Simulation summary

α-cristobalite SiO$_2$(101) surface with 4.9 single silanol groups per nm², band of the Si-O stretch of O bonded to Si and Zr (mixed with the Zr-O stretch of O bonded to Si and Zr; one mode per cell) at the reacting site after the step O-SiMe3* + ZrCl4 → O-ZrCl3* + SiMe3Cl (earlier: SiMe3(NMe2) binds at O-H and loses NMe2 as HNMe2), in-plane cell area of 1.6 nm²; PBEsol (remark: not checked against measurements; the product may have lower forms; rough, from few k-points); I$_{IR}$ per cell (in-plane, x + y): 200 km/mol